Calculated properties

According to r2SCAN meta-GGA, Au_Mg^{0} in Ca3Mg2Au3 (No. 193) (32-atom supercell, referenced to the pure elements) has an E_f of -0.3 eV.
At the HSE06 hybrid DFT level, V_Se^{0} (site 3 of 6) in TaW3S2Se6 (No. 6) (24-atom supercell, referenced to the pure elements) (remark: doubtful: it includes the strain energy of another functional's geometry) shows an E_f of 2.6 eV.
At the DFT (PBEsol) level, V_Zn^{0} in Mg6ZnAl (No. 187) (48-atom supercell, referenced to the pure elements) shows an E_f of 0.9 eV.
According to AM05, V_Zn^{0} (next to 2 S and 2 Te) in Cd3Zn2S4Te (No. 44) (30-atom supercell, referenced to the pure elements) (remark: doubtful: it includes the strain energy of another functional's geometry) has an E_f of 2.1 eV.
According to GAM, Y_Os^{0} in Ra2YOsO6 (No. 139) (40-atom supercell, referenced to the pure elements) (remark: not the ground state; doubtful: it includes the strain energy of another functional's geometry) has an E_f of -3.1 eV.
According to DFT (PBEsol), a neutral F interstitial in Rb2TeO4 (I4/mmm) (35-atom cell, from the pure elements) has an E_f of -0.2 eV.
At the DFT (PBEsol) level, V_Ag^{0} in La2AgSi (No. 11) (32-atom supercell, referenced to the pure elements) shows an E_f of 0.9 eV.
At the DFT (PBEsol) level, V_Si^{0} (next to 2 Hf, 9 Si and 3 Ti) in Hf2TiNbSi8 (No. 21) (36-atom supercell, referenced to the pure elements) shows an E_f of 2.6 eV.
At the r2SCAN meta-GGA level, Se_Ga^{0} in Y4GaTeSe2 (No. 10) (32-atom supercell, referenced to the pure elements) shows an E_f of -2.6 eV.
According to r2SCAN meta-GGA, V_Cu^{0} (next to 2 Cu and 10 Pt) in Pt2Cu (No. 2) (36-atom simulation cell, Pt-rich chemical potentials) has an E_f of 0.9 eV.
According to MACE-MPA-0 (machine-learned potential), V_Mo^{0} in Zr3Nb2MoN6 (No. 187) (48-atom supercell, referenced to the pure elements) has an E_f of 0.6 eV.
At the DFT (PBEsol) level, V_N^{0} (next to 3 Ge and 1 Si) in HfGe3Si2N8 (No. 160) (28-atom supercell, referenced to the pure elements) shows an E_f of 3.5 eV.
At the TM level, a neutral Y-on-Al antisite (12-fold site) in YMn4Al8 (I4/mmm) (26-atom cell, from the pure elements) (remark: doubtful: it includes the strain energy of another functional's geometry) shows an E_f of 2.9 eV.
According to PET-OMAD-S (machine-learned potential), a neutral Ge vacancy in BaMg4Ge2Si (P4/mmm) (32-atom cell, from the pure elements) has an E_f of 1.7 eV.
According to OFR2, Pb_Sn^{0} (site 1 of 2) in PbSn3Se4 (No. 65) (32-atom supercell, referenced to the pure elements) (remark: doubtful: it includes the strain energy of another functional's geometry) has an E_f of -0.4 eV.
According to DFT-LDA, neutral vanadium on the ruthenium site in V6RuPd (No. 200) (32-atom supercell, referenced to the pure elements) (remark: doubtful: it includes the strain energy of another functional's geometry) has an E_f of 1.0 eV.
According to MACE-MPA-0 (machine-learned potential), Mn_Ga^{0} in MnGaAl (No. 131) (24-atom supercell, referenced to the pure elements) has an E_f of 1.1 eV.
At the r2SCAN meta-GGA level, a neutral Cl interstitial in YbBi2O4Cl (P4/mmm) (32-atom cell, from the pure elements) shows an E_f of 2.0 eV.
According to r2SCAN meta-GGA, Se_i^{0} in Cd2Zn4S5Se (No. 8) (36-atom supercell, referenced to the pure elements) has an E_f of 1.9 eV.
At the r2SCAN+SOC level, Si_Ge^{0} (site 2 of 2) in Ge2Si3C3 (No. 6) (32-atom supercell, referenced to the pure elements) (remark: doubtful: it includes the strain energy of another functional's geometry) shows an E_f of -0.3 eV.
At the PET-OMat-S (machine-learned potential) level, Pt_Si^{0} (5-fold site) in La2Pt4GeSi3 (No. 115) (30-atom supercell, referenced to the pure elements) shows an E_f of 1.0 eV.
At the MACE-MPA-0 (machine-learned potential) level, V_O^{0} (site 1 of 2) in Ba5LaO6 (No. 12) (36-atom supercell, referenced to the pure elements) shows an E_f of 6.6 eV.
At the r2SCAN meta-GGA level, V_Si^{0} in CaNbSi2O7 (No. 5) (33-atom supercell, referenced to the pure elements) shows an E_f of 4.1 eV.
At the HSE06 hybrid DFT level, a neutral H interstitial in Zr2In (P63/mmc) (36-atom cell, Zr-rich) (remark: doubtful: it includes the strain energy of another functional's geometry) shows an E_f of -0.4 eV.